Simulation summary

Q: What does DFT (r2SCAN) give for Ti3AuN in Cmcm?
A: The DOS(EF) is 0.70 per eV per atom.

Q: What does DFT (r2SCAN) give for Ni2RuZnN in P4/mmm?
A: The DOS(EF) is 0.49 per eV per atom.

Q: What does DFT (r2SCAN) give for LaAu3In7 in R-3c?
A: The DOS(EF) is 0.24 per eV per atom.

Task: estimate the DFT (r2SCAN) result for MnIr3 in Cmmm.
Answer: DOS(EF) 0.89 per eV per atom

Q: What does DFT (r2SCAN) give for La3CrIn3Ge2 in P-62m?
A: The DOS(EF) is 0.33 per eV per atom.

Task: estimate the DFT (r2SCAN) result for Zr3PtO in Cmcm.
Answer: DOS(EF) 0.52 per eV per atom

Q: What does DFT (r2SCAN) give for Ti3Rh2Cu in P4/mmm?
A: The DOS(EF) is 0.76 per eV per atom.

Q: What does r²SCAN+rVV10 give for SrLa2SbN in P4/mmm?
A: The DOS(EF) is 0.62 per eV per atom.

Q: What does DFT (r2SCAN) give for LaY6Sc in P4/mmm?
A: The DOS(EF) is 1.09 per eV per atom.

Task: estimate the DFT (r2SCAN) result for Co2VGe in Fm-3m.
Answer: DOS(EF) 0.73 per eV per atom

Q: What does DFT (r2SCAN) give for Ba2Pd4In3Sb in P-4m2?
A: The DOS(EF) is 0.42 per eV per atom.

Q: What does DFT (r2SCAN) give for V3Au in Cmmm?
A: The DOS(EF) is 0.67 per eV per atom.